Compound  Symmetry  Case  Method  Remark  Result
InH2F⁺(g) dissociating from its rearranged geometry to InH2⁺(g) and F(g)  -  -  ωB97M-V//ωB97X-D3(BJ)  not checked against measurements  dissociation energy D_0 3.52 eV
gas-phase reaction SiMe4 + H2O → SiMe3(OH) + CH4  -  -  ωB97M-V//PBE0-D3(BJ)  -  ΔH_rxn at 298 K -102.2 kJ/mol; Gibbs energy change on reaction at 298 K and 1 bar -106 kJ/mol; Gibbs energy change on reaction at 500 K and 1 bar -108 kJ/mol; Gibbs energy change on reaction at 700 K and 1 bar -109 kJ/mol
a rearranged form of amorphous InGaZnO4 with OH, after adsorbing 6.9 HF per nm²  -  1.16 nm² cell  r2SCAN+rVV10  a rebuilt layer, which a real surface needn't reach; from a provisional projection; one patch of a glass that a learned potential made  mean ICOHP of the intact back bonds to Ga, In, Zn before the modification (surface O bonded to 1 H of the added atoms) -4.24 eV; mean ICOHP of the intact back bonds to Ga, In, Zn after the modification (surface O bonded to 1 H of the added atoms) -3.40 eV
CuAl2  I4/mcm  Sn migration by the vacancy mechanism, on Al's site, paired with a vacancy of Al, rich limits set by the pure elements or spontaneous vacancies, ignoring other compounds  PBEsol on r2SCAN geometries  the same calculation in r2SCAN missed its lab check; an upper bound; diffusion in real samples may be far faster  Q with thermal equilibrium vacancies (Cu-rich limit) 1.74 eV; Q with thermal equilibrium vacancies (Al-rich limit) 2.00 eV
CH2C(O)O* dissociation into CH2* and CO2* on Co(0001)  -  -  r2SCAN+rVV10//rev-vdW-DF2  the same calculation in rev-vdW-DF2 missed its lab check  barrier height from the adsorbed reactant to the transition state 0.92 eV
RhSn2  Cmce, no. 64  r2SCAN-relaxed structure, b < c < a  r2SCAN + spin-orbit coupling + Boltzmann transport with a constant relaxation time  the same calculation in r2SCAN missed its lab check on Hall coefficients for a constant mean free path; so anisotropic that a polycrystal's value can lie far from the mean  ordinary low-field Hall coefficient RH for B ∥ a at 295 K (negative for electrons) -3.10 ×10⁻¹⁰ m³/C; weak-field ordinary Hall coefficient at 295 K with the magnetic field along the b axis 6.90 ×10⁻¹⁰ m³/C; ordinary weak-field Hall coefficient at 295 K with the field along the c axis (negative for electron-like carriers) 5.04 ×10⁻¹⁰ m³/C; ordinary Hall effect (OHE) coefficient averaged over orientations at 295 K (weak field, negative for electrons) 2.95 ×10⁻¹⁰ m³/C
amorphous In-Ga oxide (In:Ga = 1:1)  -  O atom (bonded to 4 In; 2.69 Å from the defect) at an O vacancy holding two H (charge 0; as two H on metals; the missing O was bonded to 2 In and 1 Ga; nearest metals Ga at 1.9 Å, In at 2.1 Å, In at 2.2 Å, Ga at 3.6 Å and In at 3.7 Å)  HSE06 on r2SCAN geometries  such values missed their lab check; a learned potential made the glass  electric quadrupole coupling constant C_Q of the O-17 nucleus 3.20 MHz
P at the coincidence interface of Cu(111) with N-terminated TiN(111)  -  substituting for Cu 0.8 Å from the interface plane, one solute atom per 0.66 nm², matched at 4:3 surface cells, rotated by 30°, TiN strained by -2.4% and -2.4%  DFT (r2SCAN)  not checked against measurements; an idealized interface, with no sites tried inside the TiN  impurity segregation energy with respect to the substitutional position in bulk Cu (negative = attractive) 0.55 eV
rutile TiO2 with 2 Al for Ti and 1 Mo for Ti in 8 formula units  -  lowest arrangement found, stress-free, space group Imm2, the ideal rutile cell's axes a ≤ b  DFT-PBEsol  the same calculation in r2SCAN+rVV10 missed its lab check; the cell is polar, so this may be a frozen ferroelectric's response; undoped rutile TiO2 comes out much too soft  soft-mode frequency (E ∥ a) 84 cm⁻¹; soft TO mode frequency for E ∥ b 84 cm⁻¹; soft TO mode frequency for E ∥ c 198 cm⁻¹; soft-mode fraction of the ionic dielectric tensor component ε_ion,aa 0.14; relative contribution of the soft mode to the lattice dielectric constant along b 0.14; ratio of the soft-mode dielectric strength to the ionic permittivity along c 0.33
AlI on the Al/Sc-terminated (111) surface of Al3Sc  -  -  rev-vdW-DF2  -  shortest adsorbate-surface Al-Al bond length 2.60 angstrom; d_Al–I of the adsorbed species 2.52 angstrom
Mo_6 cluster on α-Al2O3(0001) hydroxylated with 15.3 bridging OH per nm²  -  lowest-energy structure found, unreacted with the surface  r2SCAN+rVV10  this method missed its lab check; rests on an intact structure that is metastable against reacting with the surface  cluster binding energy per atom vs. separated adatoms on the surface (positive = bound) 2.48 eV; dissociation energy for loss of one atom as an isolated adatom 3.40 eV; per-atom energy with the bulk metal as zero 2.96 eV; binding energy per atom relative to free atoms (positive = bound) 3.03 eV; dissociation energy into adsorbed 4-atom and 2-atom clusters 4.22 eV; dissociation energy into adsorbed 3-atom and 3-atom clusters 5.50 eV
NH/Ir(111)  -  -  RPBE//rev-vdW-DF2  the same calculation in rev-vdW-DF2 missed its lab check  energy of formation from NH3(g) and H2(g) 0.30 eV
Σ13 (510)[001] symmetric tilt grain boundary in C11b MoSi2  -  -  r2SCAN + Landauer transport  this method missed its lab check on pure metals' clean boundaries; sensitive to the cell, as the crystal has few channels; may not be converged  specific resistance 9.71 fΩ m²; mean electron reflectivity 51.6 %; specific Landauer conductance (per unit area) 0.05316 ×10¹⁵ S/m²
clean 2×1-reconstructed Si(001) surface  -  band of the Ge-Si stretch of SiH3 bonded to Ge (mixed with the motion of the slab's own bonds; one mode per cell) at the reacting site after the step SiH4(g) → SiH3* + H* (at neighbouring atoms of two dimers in one row (bare Si and bare Ge)), lateral cell size 2.4 nm²  rev-vdW-DF2  not checked against measurements; the product may have lower forms  integrated IR absorption intensity per cell, polarised along the surface normal 0.0 km/mol
the aqueous cleavage of the Ta-O bond of TaO(OH)2-OTaO(OH)2 (a cluster model of Ta2O5) by water (helped by NH3)  -  3 further explicit waters, etchant at 1 mol/L, hydrolysis  r2SCAN-D4/SMD//B3LYP-D4  this method missed its lab check; includes the metal's uptake of water; the metal may hold too few waters; forms with a further bridge, which can be much lower, were left out  Gibbs free energy of association of the separated reactants into the reactant complex at 25 °C -94.2 kJ/mol; G(product complex) − G(separated reactants) at 25 °C -35.5 kJ/mol
atomic C adsorbed on Rh(111) precovered with 4.0 CO per nm²  -  1.01 nm² cell  rev-vdW-DF2  -  net QTAIM charge on the adsorbate -0.37 e; ΔWF on adsorption 0.02 eV; top harmonic vibrational frequency of the adsorbed species 560 cm⁻¹
hydroxylated (111) surface of bixbyite In2O3 with a bridging OH density of 3.4 nm⁻²  -  band of the In-O stretch of OH bonded to Hf and In (mixed with the skeletal bend at Hf bonded to three Cl and two O; skeletal bend at OH bonded to three In; one mode per cell) at the reacting site after the step O-H* + HfCl4 → O-HfCl3* + HCl, lateral cell size 1.8 nm²  r2SCAN+rVV10  the product may have lower forms; less sure, as it couples to atoms that were held  assigned motion's contribution to the vibrational band 24 %
Ga-Zn-O in the amorphous phase (Ga:Zn at. ratio 1:2)  -  O atom (of those within 4 Å) whose 1s level changes most at an O vacancy holding one H (charge +1)  LAK ΔSCF on r2SCAN geometries  not checked against measurements; a learned potential made the glass; some sites include a lasting rearrangement of the glass  site-to-site variation (1σ) in the O 1s core-level shift across 5 sites 0.29 eV
SiC (carborundum)  F-43m, no. 216  γ-line for a rigid shift of 1/2[1-10] on the (111) plane, shuffle plane, 2% in-plane biaxial tension  DFT (r2SCAN)  -  magnitude of the slip vector 3.142 angstrom
amorphous Si3N4, surface groups: 4.3 NH2/nm² + 4.3 NH/nm²  -  inhibitor layer of pivalic acid (bound by tBuCOOH + NH2* → C5H9O2* + NH3), 1.16 nm² supercell, coverage of 0.9 molecules/nm²  r2SCAN+rVV10  one patch of a glass that a learned potential made; the slab has a lower form  ⟨d(O–Si)⟩ for bonds to the surface 1.71 angstrom; mean Bader charge of the largest adsorbed fragment of a molecule -0.88 e; Δμz of the cell relative to the uninhibited surface, with z along the outward normal and positive meaning positive end outward -0.07 e Å
protolytic equilibrium [SiF2(OH)2(H2O)] ⇌ [SiF2(OH)3]⁻ + H⁺ in aqueous medium  -  -  r2SCAN-D4/SMD//B3LYP-D4 with 12 explicit outer waters  the same calculation in ωB97M-V/SMD missed its lab check; the method's mean absolute error on like measurements is 2.6 log units  acidity constant pK_a at 25 °C 1.6
NH2-covered α-cristobalite SiO2(101) (4.9 groups per 100 Å²)  -  reaction N-H* + Zr(NMe2)4 → N-Zr(NMe2)3* + HNMe2 (first ligand exchange), 1.63 nm² slab cell  RPBE//r2SCAN+rVV10  r2SCAN+rVV10 missed its lab check on barriers; the surface is metastable, as it has a lower form  transition-state energy relative to the adsorbed state 0.56 eV; energy of the transition state above the separated reactants 1.21 eV; reverse activation energy from the adsorbed products 0.71 eV; effective energy barrier including the desorption step (largest climb from any state to any later state) 1.21 eV
gas-phase reaction TeHMe → TeMe + H  -  -  a collision-limit estimate on PBE0-D3(BJ)  not checked against measurements; spin-orbit coupling is treated only roughly  upper-limit estimate of log10(k∞ / s⁻¹) at T = 200 °C -12.8; upper-limit estimate of log10(k∞ / s⁻¹) at T = 300 °C -7.8; upper-limit estimate of log10(k∞ / s⁻¹) at T = 400 °C -4.3
CoSi2(111) without adsorbates, its outer trilayer consisting of one Co plane between two Si planes  -  O atom (in OH; bonded to H, and to Si of the surface) of reacted EtCOOH (split into C3H5O (on Co and Si) and OH (on Si)), adsorption density 0.91 nm⁻²  r2SCAN ΔSCF on r2SCAN+rVV10 geometries  not checked against measurements; other products may be lower  core-level O 1s binding-energy shift (relative to O bonded to H and C in gaseous EtCOOH, after adding the adsorbate-free surface's work function) -3.51 eV; initial-state part of the O 1s shift (relative to O bonded to H and C in gaseous EtCOOH, after adding the adsorbate-free surface's work function) -0.30 eV; final-state (screening) part of the O 1s shift (relative to O bonded to H and C in gaseous EtCOOH, after adding the adsorbate-free surface's work function) -3.21 eV
single N-for-O substitution in an amorphous oxide with cation composition In:Ga:Zn = 2:2:1  -  O site, d(Ga–O) = 1.85, 1.86 Å and d(In–O) = 2.25 Å in the defect-free cell  HSE06 (relaxed in HSE06)  a learned potential made the glass; not checked against measurements, and a related check on crystals missed; one site in one model  (1+/0) donor level below the conduction band 1.18 eV; (0/1-) acceptor level below the conduction band 0.61 eV; (1+/1-) transition level above the valence band 1.61 eV; (1+/0) donor level above the valence band 1.33 eV; (0/1-) acceptor level above the valence band 1.89 eV
single gas-phase pair of neutral P and Kr atoms  -  lowest-energy state found, with respect to the isolated atoms  scalar-relativistic r2SCAN  not checked against measurements  interaction energy at a separation of 1.1 Å 77.07 eV; interaction energy at a separation of 1.2 Å 51.93 eV; interaction energy at a separation of 1.3 Å 34.81 eV; interaction energy at a separation of 1.4 Å 23.34 eV; interaction energy at a separation of 1.5 Å 15.74 eV; interaction energy at a separation of 1.6 Å 10.72 eV
TeH + I⁺ + 2e⁻ channel in the electron ionization of gas-phase TeHI  -  -  PBE0-D3(BJ)//ωB97X-D3(BJ)  not checked against measurements  thermochemical threshold at 0 K 12.01 eV
H interstitial in amorphous Ga2O3  -  180-atom model no. 2  HISS + transition-state theory with r2SCAN prefactors  a learned potential made the glass; the activation energy is too high, to judge by measurements  log10 of the effective defect diffusivity in cm²/s at 100 °C, Fermi level at the conduction band minimum, including trapping at charge -1 -33.8; log10 of the effective defect diffusivity in cm²/s at 200 °C, Fermi level at the conduction band minimum, including trapping at charge -1 -26.8; log10 of the effective defect diffusivity in cm²/s at 300 °C, Fermi level at the conduction band minimum, including trapping at charge -1 -22.3; log10 of the effective defect diffusivity in cm²/s at 400 °C, Fermi level at the conduction band minimum, including trapping at charge -1 -19.1
Si₂O≡Si• defect at the SiO2/Si0.75Ge0.25(001) interface, Si0.75Ge0.25 pseudomorphic to Si  -  0.7 Å into the Si0.75Ge0.25 from interface 2, total charge 0, reaction: Si• + H2O → Si-OH + H  r2SCAN + transition-state theory with a kT/h prefactor  one path at one site in one model; the released atom ends up bonded, not free; not checked against measurements  log10 of the backward rate constant in s⁻¹, including ZPE correction, at 125 °C -3.1; log10 of the backward rate constant in s⁻¹, including ZPE correction, at 400 °C 3.7
the second transition state in the aqueous cleavage of the Si-O bond of Si(OH)3-OB(OH)3⁻ (a cluster model of borosilicate glass) by HF with H3O⁺  -  3 further explicit waters, etchant at 1 mol/L, its parts already together, associative path; at this point: H transfer  ωB97M-V/SMD//B3LYP-D4  -  WBI of the Si–O bond to the leaving group 0.72; IAO-derived charge of the silicon center 1.91 e; IAO atomic charge on the departing O atom -0.90 e
ZnSe (zinc monoselenide)  F-43m, no. 216  substitutional Te on the Se site at the (111) intrinsic stacking fault, charge state 0  HSE06 on r2SCAN geometries  not checked against measurements  E_seg at the site nearest the fault plane, negative for binding -0.003 eV
free-standing (001)-cut membrane of rutile-structured TiO2 (P42/mnm) comprising 10 cationic layers  -  cell: 2×2, cell area: 84 Å², H2O uptake: 12 per face per cell  r2SCAN on r2SCAN+rVV10 geometries  the same calculation in r2SCAN+rVV10 missed its lab check  γ_surf (mean of both faces, relative to the crystal and free H2O at 0 K) -0.8 J m⁻²; ΔE_ads per H2O vs. the bare slab (exothermic if negative) -0.960 eV